Computed values

amorphous form of InGaZnO4, Ga atom (bonded to 4 O; 2.82 Å from the defect) at an O vacancy (charge 0; the missing O was bonded to 1 In, 2 Ga and 1 Zn; nearest metals In at 1.6 Å, Zn at 2.0 Å, Ga at 2.3 Å, Ga at 2.5 Å and Ga at 2.8 Å); LAK on r2SCAN geometries (remark: such values missed their lab check; a learned potential made the glass); ⁷¹Ga quadrupole coupling constant (C_Q) 13.1 MHz
amorphous In-Ga mixed oxide with a molar In-to-Ga ratio of 1:1, Ga atom (bonded to 5 O at 1.82 to 2.22 Å), defect-free, quenched sample 2; LAK on r2SCAN geometries (remark: such values missed their lab check; a learned potential made the glass; the sign means little, as η is near 1); ⁷¹Ga quadrupole coupling constant (C_Q) -23.2 MHz
amorphous form of Ga2O3, Ga atom (bonded to 5 O; 2.45 Å from the defect) at interstitial H (charge -1; as a hydroxyl; nearest metals Ga at 2.4 Å, Ga at 2.7 Å, Ga at 3.6 Å, Ga at 3.7 Å and Ga at 3.7 Å); LAK on r2SCAN geometries (remark: such values missed their lab check; a learned potential made the glass; metals trap two of the electrons, and in HSE06 such forms are almost never as stable as charge +1); ⁷¹Ga quadrupole coupling constant (C_Q) 9.3 MHz
amorphous In-Ga-Zn oxide (In:Ga:Zn = 2:3:1), Ga atom (bonded to 4 O; 3.25 Å from the defect) at interstitial H (charge -1; as a hydroxyl; nearest metals Zn at 2.5 Å, Ga at 2.5 Å, Ga at 2.6 Å, Ga at 2.8 Å and Ga at 3.2 Å); LAK on r2SCAN geometries (remark: such values missed their lab check; a learned potential made the glass; metals trap two of the electrons, and in HSE06 such forms are almost never as stable as charge +1); ⁷¹Ga quadrupole coupling constant (C_Q) -17.9 MHz
amorphous In-Ga-Zn oxide (In:Ga:Zn = 1:3:6), Ga atom (bonded to 4 O; 3.05 Å from the defect) at interstitial H (charge -1; as H on metal; nearest metals Zn at 1.7 Å, Zn at 1.7 Å, Ga at 2.6 Å, Zn at 2.7 Å and Ga at 3.0 Å); r2SCAN (remark: such values missed their lab check; a learned potential made the glass; usually not the lowest form at this charge); ⁷¹Ga quadrupole coupling constant (C_Q) -22.5 MHz; η (EFG) 0.76
amorphous mixed oxide of indium, gallium and zinc in the atomic proportions 2:2:1, Ga atom (bonded to 4 O at 1.83 to 1.86 Å) (the highest in coupling of 3 such), defect-free, quenched sample 8; LAK on r2SCAN geometries (remark: such values missed their lab check; a learned potential made the glass); ⁷¹Ga quadrupole coupling constant (C_Q) 11.7 MHz
amorphous In-Ga-Zn oxide (In:Ga:Zn = 1:3:2), Ga atom (bonded to 4 O; 3.81 Å from the defect) at interstitial H (charge +1; as a hydroxyl; nearest metals Ga at 2.4 Å, In at 2.7 Å, In at 2.7 Å, Ga at 3.0 Å and Zn at 3.3 Å); HSE06 on r2SCAN geometries (remark: such values missed their lab check; a learned potential made the glass); ⁷¹Ga quadrupole coupling constant (C_Q) 12.0 MHz
amorphous Ga-Zn mixed oxide with a molar Ga-to-Zn ratio of 5:1, Ga atom (with a share of the trapped electrons; neighbours O at 1.88, 1.90 and 1.91 Å; nearest metal Ga at 2.44 Å; 1.65 Å from the defect) at an O vacancy (charge 0; the missing O was bonded to 3 Ga; nearest metals Ga at 1.5 Å, Ga at 1.6 Å, Ga at 2.2 Å, Ga at 3.4 Å and Ga at 3.7 Å); r2SCAN (remark: such values missed their lab check; a learned potential made the glass); ⁷¹Ga quadrupole coupling constant (C_Q) -32.6 MHz; η (EFG) 0.25